HSE06 run on ordered Mg0.75Cd0.25Te in P-43m, phosphorus interstitial (P_i), alloy with ordered site occupancies (remark: a lower state may be missing; a charge may not be stable; this method missed its lab check on levels) finished: ZPL energy for electron capture by the 0 charge state = 1.45 eV, lattice reorganization energy λ (e⁻ capture, initial q = 0) = 0.34 eV, mean phonon energy Eph for capture of an electron by the 0 charge state = 31 meV, lower bound on the Huang–Rhys factor S for electron capture in charge state 0 = 11.1, classical barrier for nonradiative electron capture in the 0 charge state = 0.89 eV, emission maximum assuming radiative electron capture by a center of charge 0 = 1.11 eV
DD-RSH-CAM run on ordered Mg0.5Zn0.5O in Pmc21, substitutional molybdenum on the magnesium site (MoMg), alloy with ordered site occupancies (remark: a further charge may be stable) finished: highest stable charge state = 4 e, lower end of the stable charge-state range = 0.00 e